Calculated properties

| compound | case | theory | remark | result |
|---|---|---|---|---|
| gallium zinc oxide (amorphous, 1 Ga per 1 Zn) | O atom (bonded to 1 Ga and 2 Zn; 3.99 Å from the defect) at an O vacancy (charge +2; the missing O was bonded to 2 Ga and 1 Zn; nearest metals Ga at 1.9 Å, Ga at 2.0 Å, Zn at 2.2 Å, Zn at 3.1 Å and Ga at 3.2 Å) | HSE06 on r2SCAN geometries | such values missed their lab check; a learned potential made the glass | quadrupole coupling C_Q of ¹⁷O -3.85 MHz |
| non-crystalline InGaZnO4 formed by cooling at 270 kelvin per picosecond | O atom (bonded to 1 In, 1 Ga and 1 Zn at 1.82 to 2.11 Å), defect-free, quenched sample 7 | LAK on r2SCAN geometries | such values missed their lab check; a learned potential made the glass | quadrupole coupling C_Q of ¹⁷O 3.69 MHz |
| amorphous In-Ga-Zn-O (In:Ga:Zn = 1:3:2) | O atom (bonded to 2 In, 1 Ga and 1 Zn; to 1 In, 1 Ga and 2 Zn without the defect; 2.23 Å from the defect) at an O vacancy (charge 0; the missing O was bonded to 2 In and 1 Ga; nearest metals Ga at 1.6 Å, In at 1.7 Å, In at 2.2 Å, Zn at 2.7 Å and Ga at 2.7 Å) | LAK on r2SCAN geometries | such values missed their lab check; a learned potential made the glass | quadrupole coupling C_Q of ¹⁷O 3.53 MHz |
| indium gallium oxide (amorphous, 1 In per 1 Ga) | O atom (bonded to 2 In and 1 Ga at 1.85 to 2.12 Å), defect-free, quenched sample 1 | r2SCAN with semicore states | such values missed their lab check; a learned potential made the glass | quadrupole coupling C_Q of ¹⁷O 6.12 MHz |
| gallium zinc oxide (amorphous, 2 Ga per 1 Zn) | O atom (bonded to 4 Ga; to 2 Ga without the defect; 3.82 Å from the defect) at interstitial H (charge -1; as H on metal; nearest metals Ga at 1.6 Å, Ga at 1.9 Å, Ga at 2.6 Å, Zn at 2.7 Å and Zn at 3.2 Å) | HSE06 on r2SCAN geometries | such values missed their lab check; a learned potential made the glass; usually not the lowest form at this charge | quadrupole coupling C_Q of ¹⁷O 3.43 MHz |
| a-In2O3 | O atom (bonded to 3 In at 2.06 to 2.10 Å), defect-free, quenched sample 3 | r2SCAN with semicore states | such values missed their lab check; a learned potential made the glass | quadrupole coupling C_Q of ¹⁷O 4.03 MHz |
| amorphous Ga2O3 | O atom (bonded to 3 Ga; 2.73 Å from the defect) at an O vacancy (charge 0; the missing O was bonded to 3 Ga; nearest metals Ga at 1.6 Å, Ga at 1.6 Å, Ga at 3.0 Å, Ga at 3.1 Å and Ga at 3.8 Å) | LAK on r2SCAN geometries | such values missed their lab check; a learned potential made the glass; the sign means little, as η is near 1 | quadrupole coupling C_Q of ¹⁷O -3.59 MHz |
| amorphous In-Ga-Zn oxide (In:Ga:Zn = 1:1:2) | O atom (bonded to 2 In and 2 Zn; 2.83 Å from the defect) at an O vacancy holding one H (charge -1; as H on metal; the missing O was bonded to 1 In, 1 Ga and 2 Zn; nearest metals Zn at 1.9 Å, Zn at 1.9 Å, In at 2.5 Å, Ga at 2.9 Å and In at 3.4 Å) | r²SCAN | such values missed their lab check; a learned potential made the glass; it may ionize in a larger cell; metals trap two of the electrons, and in HSE06 such forms are almost never as stable as charge +1; includes a lasting rearrangement of the glass | quadrupole coupling C_Q of ¹⁷O -1.65 MHz; field-gradient asymmetry η 0.54 |
| amorphous In-Ga-Zn-O (In:Ga:Zn = 3:2:1) | O atom (bonded to 2 In and 2 Ga; 2.48 Å from the defect) at an O vacancy (charge 0; the missing O was bonded to 2 In and 1 Ga; nearest metals In at 1.7 Å, In at 1.8 Å, Ga at 2.4 Å, In at 3.0 Å and Ga at 3.4 Å) | r²SCAN | such values missed their lab check; a learned potential made the glass | quadrupole coupling C_Q of ¹⁷O 3.28 MHz; field-gradient asymmetry η 0.50 |
| amorphous In-Ga-Zn-O (In:Ga:Zn = 1:3:6) | O atom (bonded to 2 Ga and 1 Zn; 2.97 Å from the defect) at an O vacancy (charge 0; the missing O was bonded to 1 Ga and 3 Zn; nearest metals Zn at 2.1 Å, Zn at 2.1 Å, Zn at 2.5 Å, Ga at 2.6 Å and Ga at 3.1 Å) | r²SCAN | such values missed their lab check; a learned potential made the glass | quadrupole coupling C_Q of ¹⁷O 4.30 MHz; field-gradient asymmetry η 0.66 |
| amorphous In-Ga-Zn oxide (In:Ga:Zn = 4:2:3) | O atom (bonded to 2 In, 1 Ga and 1 Zn at 1.92 to 2.30 Å), defect-free, quenched sample 4 | LAK on r2SCAN geometries | such values missed their lab check; a learned potential made the glass | quadrupole coupling C_Q of ¹⁷O 1.83 MHz |
| amorphous In-Ga-Zn-O (In:Ga:Zn = 3:1:2) | O atom (bonded to 1 In, 1 Ga and 1 Zn; 2.72 Å from the defect) at interstitial H (charge -1; as H on metal; nearest metals Zn at 1.6 Å, Zn at 1.7 Å, Ga at 3.1 Å, In at 3.3 Å and In at 3.3 Å) | HSE06 on r2SCAN geometries | such values missed their lab check; a learned potential made the glass; usually not the lowest form at this charge | quadrupole coupling C_Q of ¹⁷O -4.89 MHz |
| amorphous In-Ga-Zn oxide (In:Ga:Zn = 1:1:4) | O atom (bonded to 1 In and 3 Zn at 1.97 to 2.20 Å), defect-free, quenched sample 1 | HSE06 on r2SCAN geometries | such values missed their lab check; a learned potential made the glass | quadrupole coupling C_Q of ¹⁷O 3.48 MHz |
| amorphous In-Ga-Zn-O (In:Ga:Zn = 2:1:1) | O atom (bonded to 2 In, 1 Ga and 1 Zn; 3.79 Å from the defect) at an O vacancy holding two H (charge +2; as one H on metal and a hydroxyl; the missing O was bonded to 4 In; nearest metals In at 2.0 Å, In at 2.3 Å, In at 2.4 Å, In at 2.7 Å and In at 3.6 Å) | HSE06 on r2SCAN geometries | such values missed their lab check; a learned potential made the glass | quadrupole coupling C_Q of ¹⁷O 2.96 MHz |
| amorphous In-Ga-Zn oxide (In:Ga:Zn = 5:1:3) | O atom (bonded to 2 In and 1 Ga; 3.50 Å from the defect) at an O vacancy (charge +2; the missing O was bonded to 1 Ga and 2 Zn; nearest metals Zn at 2.4 Å, Zn at 2.5 Å, Ga at 2.7 Å, In at 2.9 Å and Ga at 3.4 Å) | LAK on r2SCAN geometries | such values missed their lab check; a learned potential made the glass; the sign means little, as η is near 1 | quadrupole coupling C_Q of ¹⁷O -4.31 MHz |
| amorphous In-Ga-Zn-O (In:Ga:Zn = 2:2:1) | O atom (bonded to 3 In and 1 Ga; 2.49 Å from the defect) at interstitial H (charge -1; as a hydroxyl; nearest metals Ga at 2.4 Å, In at 2.6 Å, In at 2.7 Å, In at 3.2 Å and In at 3.2 Å) | LAK on r2SCAN geometries | such values missed their lab check; a learned potential made the glass; metals trap two of the electrons, and in HSE06 such forms are almost never as stable as charge +1; includes a lasting rearrangement of the glass | quadrupole coupling C_Q of ¹⁷O 1.51 MHz |
| indium zinc oxide (amorphous, 1 In per 1 Zn) | O atom (bonded to 1 In and 3 Zn; 2.68 Å from the defect) at an O vacancy holding two H (charge 0; as two H on metals; the missing O was bonded to 3 In and 1 Zn; nearest metals Zn at 1.9 Å, In at 2.1 Å, In at 2.2 Å, In at 2.7 Å and Zn at 3.2 Å) | HSE06 on r2SCAN geometries | such values missed their lab check; a learned potential made the glass | quadrupole coupling C_Q of ¹⁷O -1.67 MHz |
| amorphous In-Ga-Zn oxide (In:Ga:Zn = 1:2:1) | O atom (bonded to 1 In and 2 Ga; to 2 In and 2 Ga without the defect; 3.24 Å from the defect) at an O vacancy holding one H (charge +1; as H on metal; the missing O was bonded to 2 In and 1 Ga; nearest metals In at 2.0 Å, In at 2.1 Å, Ga at 3.0 Å, In at 3.3 Å and Zn at 3.3 Å) | r²SCAN | such values missed their lab check; a learned potential made the glass; the sign means little, as η is near 1 | quadrupole coupling C_Q of ¹⁷O 2.63 MHz; field-gradient asymmetry η 0.90 |
| indium zinc oxide (amorphous, 5 In per 1 Zn) | O atom (bonded to 3 In at 2.07 to 2.15 Å), defect-free, quenched sample 2 | LAK on r2SCAN geometries | such values missed their lab check; a learned potential made the glass | quadrupole coupling C_Q of ¹⁷O 1.78 MHz |
| indium zinc oxide (amorphous, 1 In per 5 Zn) | O atom (bonded to 4 Zn; 3.02 Å from the defect) at interstitial H (charge -1; as a hydroxyl; nearest metals Zn at 2.3 Å, Zn at 2.3 Å, Zn at 2.6 Å, Zn at 2.7 Å and Zn at 2.9 Å) | r²SCAN | such values missed their lab check; a learned potential made the glass; it may ionize in a larger cell; metals trap two of the electrons, and in HSE06 such forms are almost never as stable as charge +1 | quadrupole coupling C_Q of ¹⁷O 1.54 MHz; field-gradient asymmetry η 0.46 |
| indium zinc oxide (amorphous, 1 In per 3 Zn) | O atom (bonded to 2 In and 2 Zn; 3.87 Å from the defect) at an O vacancy holding two H (charge 0; as two H on metals; the missing O was bonded to 1 In and 3 Zn; nearest metals Zn at 1.9 Å, Zn at 2.1 Å, Zn at 2.2 Å, In at 2.3 Å and Zn at 3.0 Å) | HSE06 on r2SCAN geometries | such values missed their lab check; a learned potential made the glass | quadrupole coupling C_Q of ¹⁷O 3.64 MHz |
| amorphous In-Ga-Zn-O (In:Ga:Zn = 5:1:6) | O atom (bonded to 4 In; 3.40 Å from the defect) at an O vacancy holding one H (charge -1; as H on metal; the missing O was bonded to 4 In; nearest metals In at 1.7 Å, In at 2.2 Å, In at 2.3 Å, In at 2.6 Å and In at 3.7 Å) | LAK on r2SCAN geometries | such values missed their lab check; a learned potential made the glass; it may ionize in a larger cell; metals trap two of the electrons, and in HSE06 such forms are almost never as stable as charge +1 | quadrupole coupling C_Q of ¹⁷O -1.27 MHz |